We ran r2SCAN+rVV10 on Yb(NO₃)₃ [P2₁/c] and found that its dNN(N–O) is 1.22 Å and its dNN(Yb–O) is 2.29 Å.

We ran DFT-r2SCAN on Cu₆AuZn [P-6m2] and found that its NN Cu–Cu separation is 2.51 Å, its dNN(Cu–Au) is 2.61 Å and its dNN(Cu–Zn) is 2.61 Å.

We ran DFT-r2SCAN on Tl₂ScNb₆Cl₁₈ [R-3] and found that its dNN(Nb–Cl) is 2.46 Å, its dNN(Sc–Cl) is 2.52 Å and its dNN(Tl–Cl) is 3.39 Å.

We ran DFT-r2SCAN on Na₂BaTiO₄ [I-42m] and found that its dNN(Ti–O) is 1.83 Å, its dNN(Na–O) is 2.26 Å and its dNN(Ba–O) is 2.80 Å.

When C₄H₈N₂NiO₆ [P2₁/c] is calculated with r2SCAN+U+rVV10, the dNN(N–H) is 1.02 Å, the dNN(H–C) is 1.10 Å, the dNN(C–O) is 1.25 Å and the dNN(Ni–O) is 2.04 Å.

When ZrPdGa₅ [P4/mmm] is calculated with DFT-r2SCAN, the dNN(Pd–Ga) is 2.55 Å, the NN Ga–Ga separation is 2.78 Å and the dNN(Zr–Ga) is 2.87 Å.

We ran DFT-r2SCAN on PbSbO2I [Cmcm] and found that its dNN(Sb–O) is 2.12 Å, its dNN(Pb–O) is 2.55 Å and its dNN(Pb–I) is 3.40 Å.

We ran r2SCAN+rVV10 on C₁₂H₁₆Br₂CuN₂O₃ [P-1] and found that its dNN(H–O) is 0.98 Å, its dNN(H–C) is 1.08 Å, its dNN(N–C) is 1.34 Å, its dNN(N–Cu) is 1.97 Å, its dNN(H–Br) is 2.17 Å and its dNN(Cu–Br) is 2.43 Å.

We ran r2SCAN+rVV10 on NaCu₂NpCl₈ [P-1] and found that its dNN(Cu–Cl) is 2.23 Å, its dNN(Np–Cl) is 2.56 Å and its dNN(Na–Cl) is 2.74 Å.

When Na₄PtO₄ [C2/m] is calculated with DFT-r2SCAN, the dNN(Pt–O) is 1.90 Å and the dNN(Na–O) is 2.25 Å.

We ran DFT-r2SCAN on Ta₄Nb₂C₅ [C2/m] and found that its dNN(Nb–C) is 2.13 Å and its dNN(Ta–C) is 2.13 Å.

We ran DFT-r2SCAN on Y₃ZnC [Pnma] and found that its dNN(Y–C) is 2.47 Å and its dNN(Y–Zn) is 2.92 Å.

When AgRhO3 [Pmma] is calculated with DFT-r2SCAN, the dNN(Rh–O) is 1.92 Å and the dNN(Ag–O) is 2.14 Å.

When Ti₂Ni₂RhIrAl₂ [P-4m2] is calculated with DFT-r2SCAN, the dNN(Ni–Al) is 2.59 Å, the dNN(Rh–Al) is 2.59 Å, the dNN(Ti–Ni) is 2.59 Å and the dNN(Ti–Ir) is 2.60 Å.

We ran r2SCAN+rVV10 on C₁₃H₁₆F₃NO [P-1] and found that its dNN(H–N) is 1.02 Å, its dNN(C–H) is 1.08 Å, its dNN(C–O) is 1.23 Å, its dNN(C–F) is 1.35 Å and its NN C–C separation is 1.39 Å.

When Ti₆CrRh₅ [Cmmm] is calculated with DFT-r2SCAN, the dNN(Ti–Cr) is 2.61 Å and the dNN(Ti–Rh) is 2.64 Å.